DFT results

Mg2Si5N8 (space group Cc) was studied in diffusion Monte Carlo on cohesion (with LDA's fixed nodes, against r²SCAN), where its DMC correction to the cohesive energy equals 0.01 eV/atom. Within diffusion Monte Carlo on cohesion (with LDA's fixed nodes, against r²SCAN), AlB3C3 (space group C2/m) is found to have a DMC correction to the cohesive energy of -0.04 eV/atom. Within diffusion Monte Carlo on cohesion (with LDA's fixed nodes, against r²SCAN), SiB5C (space group Cm) is found to have a DMC correction to the cohesive energy of -0.15 eV/atom. Within diffusion Monte Carlo on cohesion (with LDA's fixed nodes, against r²SCAN), Ca3As2 (space group R-3c) is found to have a DMC correction to the cohesive energy of -0.24 eV/atom. Na2CN2 (space group C2/m) was studied in diffusion Monte Carlo on cohesion (with LDA's fixed nodes, against r²SCAN), where its DMC correction to the cohesive energy equals -0.01 eV/atom. Within diffusion Monte Carlo on cohesion (with LDA's fixed nodes, against r²SCAN), Li2BaI4 (space group I422) is found to have a DMC correction to the cohesive energy of 0.09 eV/atom. β-B2O3 (space group Cmc2_1) was studied in diffusion Monte Carlo on cohesion (with LDA's fixed nodes, against r²SCAN+rVV10), where its DMC correction to the cohesive energy equals -0.09 eV/atom. Within diffusion Monte Carlo on cohesion (with LDA's fixed nodes, against r²SCAN+rVV10), SrC2 (space group C2/m) is found to have a DMC correction to the cohesive energy of -0.11 eV/atom. Within diffusion Monte Carlo on cohesion (with LDA's fixed nodes, against r²SCAN+rVV10), ZrOS (space group P213) is found to have a DMC correction to the cohesive energy of -0.12 eV/atom. Mg5(BO3)3F (space group Pnma) was studied in diffusion Monte Carlo on cohesion (with LDA's fixed nodes, against r²SCAN), where its DMC correction to the cohesive energy equals -0.06 eV/atom. Cs7(CN)Cl6 (space group P1) was studied in diffusion Monte Carlo on cohesion (with LDA's fixed nodes, against r²SCAN), where its DMC correction to the cohesive energy equals 0.05 eV/atom. Within diffusion Monte Carlo on cohesion (with LDA's fixed nodes, against r²SCAN+rVV10), Mg2SbSe3Br (space group P-3m1) is found to have a DMC correction to the cohesive energy of -0.19 eV/atom. Within diffusion Monte Carlo on cohesion (with LDA's fixed nodes, against r²SCAN), Be11CN6 (space group R3) is found to have a DMC correction to the cohesive energy of -0.26 eV/atom. Within diffusion Monte Carlo on cohesion (with LDA's fixed nodes, against r²SCAN+rVV10), Ca2TeBr2 (space group P-3m1) is found to have a DMC correction to the cohesive energy of -0.12 eV/atom. Sc4C3 (space group I-43d) was studied in diffusion Monte Carlo on cohesion (with LDA's fixed nodes, against r²SCAN), where its DMC correction to the cohesive energy equals -0.22 eV/atom. MgBe8C3N2 (space group I-4m2) was studied in diffusion Monte Carlo on cohesion (with LDA's fixed nodes, against r²SCAN+rVV10), where its DMC correction to the cohesive energy equals -0.35 eV/atom. Within diffusion Monte Carlo on cohesion (with LDA's fixed nodes, against r²SCAN), CsKSe (space group Pnma) is found to have a DMC correction to the cohesive energy of 0.10 eV/atom. Ba2Si5N8 (space group Pmn21) was studied in diffusion Monte Carlo on cohesion (with LDA's fixed nodes, against r²SCAN), where its DMC correction to the cohesive energy equals 0.02 eV/atom. Sc2S3 (space group Fddd) was studied in diffusion Monte Carlo on cohesion (with LDA's fixed nodes, against r²SCAN), where its DMC correction to the cohesive energy equals -0.20 eV/atom. BaMgO2 (space group P3_121) was studied in diffusion Monte Carlo on cohesion (with LDA's fixed nodes, against r²SCAN), where its DMC correction to the cohesive energy equals -0.15 eV/atom. Within diffusion Monte Carlo on cohesion (with LDA's fixed nodes, against r²SCAN), hexagonal Li3P (space group P63/mmc) is found to have a DMC correction to the cohesive energy of 0.03 eV/atom. CsAl2I7 (space group Pnma) was studied in diffusion Monte Carlo on cohesion (with LDA's fixed nodes, against r²SCAN), where its DMC correction to the cohesive energy equals 0.11 eV/atom. Within diffusion Monte Carlo on cohesion (with LDA's fixed nodes, against r²SCAN), Y3ScO6 (space group R-3) is found to have a DMC correction to the cohesive energy of 0.14 eV/atom. K2BaMgI6 (space group Cmc21) was studied in diffusion Monte Carlo on cohesion (with LDA's fixed nodes, against r²SCAN), where its DMC correction to the cohesive energy equals 0.06 eV/atom. Within diffusion Monte Carlo on cohesion (with LDA's fixed nodes, against r²SCAN+rVV10), ScHSe (space group P-6m2) is found to have a DMC correction to the cohesive energy of -0.20 eV/atom. Within diffusion Monte Carlo on cohesion (with LDA's fixed nodes, against r²SCAN+rVV10), AlAsO4 (space group Cmmm) is found to have a DMC correction to the cohesive energy of -0.11 eV/atom. PO2F (space group P2_1) was studied in diffusion Monte Carlo on cohesion (with LDA's fixed nodes, against r²SCAN+rVV10), where its DMC correction to the cohesive energy equals -0.05 eV/atom. BaAl(BO3)F2 (space group P63/m) was studied in diffusion Monte Carlo on cohesion (with LDA's fixed nodes, against r²SCAN), where its DMC correction to the cohesive energy equals -0.06 eV/atom. Within diffusion Monte Carlo on cohesion (with LDA's fixed nodes, against r²SCAN), B6As (space group Cmcm) is found to have a DMC correction to the cohesive energy of -0.12 eV/atom. Within diffusion Monte Carlo on cohesion (with LDA's fixed nodes, against r²SCAN), Al2CO (space group R-3m) is found to have a DMC correction to the cohesive energy of 0.01 eV/atom.